Compound  Space group  Case  Theory  Result  expt.
melilite-type MgBa<sub>2</sub>Ge<sub>2</sub>O<sub>7</sub>  -  Al atom occupying a Mg lattice site (AlMg)  r2SCAN with HSE06 band edges  unpaired-electron count n<sub>unp</sub> at a net charge of +1 0.00; unpaired-electron count n<sub>unp</sub> at a net charge of 0 1; unpaired-electron count n<sub>unp</sub> at a net charge of -1 0.00  -
MgNa<sub>2</sub>Cl<sub>4</sub>  Pbam, no. 55  (111)-oriented surface, terminated by 2 Cl, with Na beneath, from the bulk band edges  DFT (r2SCAN)  IP 7.49 eV  -
AlCu<sub>2</sub>BS<sub>4</sub>  I-4, no. 82  S vacancy defect (VS)  DD-RSH-CAM  trap level E<sub>t</sub> − E<sub>v</sub> (0/+2) 1.04 eV; trap depth E<sub>c</sub> − E<sub>t</sub> (0/+2) 2.53 eV; trap level E<sub>t</sub> − E<sub>v</sub> (-1/0) 2.69 eV; trap depth E<sub>c</sub> − E<sub>t</sub> (-1/0) 0.88 eV; trap level E<sub>t</sub> − E<sub>v</sub> (-2/-1) 3.39 eV; trap depth E<sub>c</sub> − E<sub>t</sub> (-2/-1) 0.18 eV  -
HZO  P-1, no. 2  Gd atom occupying a Zr lattice site (GdZr)  r2SCAN with HSE06 band edges  spectral width of the emission at T = 300 K (e⁻ capture, initial q = 0) 0.62 eV  -
SrGaAl  P-6m2  (0001) surface, ending in GaAl over Sr  DFT (r2SCAN)  vacuum work function 4.60 eV  -
GaCsSe<sub>3</sub>  P2<sub>1</sub>/c, no. 14  interstitial H (H<sub>i</sub>)  r2SCAN+rVV10 with HSE06 band edges  unpaired-electron count n<sub>unp</sub> at a net charge of +1 0.00; unpaired-electron count n<sub>unp</sub> at a net charge of 0 1; unpaired-electron count n<sub>unp</sub> at a net charge of -1 0.00  -
Ag<sub>2</sub>Ca<sub>6</sub>Sr  C2/m, no. 12  (001)-oriented surface, terminated by a half-occupied layer of Sr, with Ca beneath  DFT (r2SCAN)  shift of the outer Sr atoms toward the vacuum, relative to the slab midplane -0.21 angstrom  -
Ca2TiO4  Pnma  -  DFT (r2SCAN)  heat of formation -3.39 eV atom⁻¹  -
PdCuSbS<sub>3</sub>  P2<sub>1</sub>2<sub>1</sub>2<sub>1</sub>, no. 19  Pd-on-Cu antisite (PdCu)  hybrid DFT (HSE06)  trap level E<sub>t</sub> − E<sub>v</sub> (0/+1) 0.16 eV; trap depth E<sub>c</sub> − E<sub>t</sub> (0/+1) 1.18 eV; trap level E<sub>t</sub> − E<sub>v</sub> (-1/0) 0.82 eV; trap depth E<sub>c</sub> − E<sub>t</sub> (-1/0) 0.52 eV  -
SRO  C222<sub>1</sub>, no. 20  (010)-oriented surface, terminated by 2 O, with Sr beneath  DFT (r2SCAN)  vacuum work function 4.26 eV  SrRuO3 (perovskite, Pnma): work function 5.2 eV
Sr<sub>4</sub>Ba<sub>3</sub>O<sub>7</sub>  Immm, no. 71  (107)-oriented surface, O-terminated, with Ba<sub>3</sub>Sr<sub>4</sub>O<sub>5</sub> beneath, from the bulk band edges  hybrid DFT (HSE06)  IP 3.99 eV  -
thorium heptaphosphide  P2<sub>1</sub>2<sub>1</sub>2<sub>1</sub>, no. 19  (010)-oriented surface, terminated by a half-occupied layer of P, with P beneath  DFT (r2SCAN)  vacuum work function 5.30 eV  -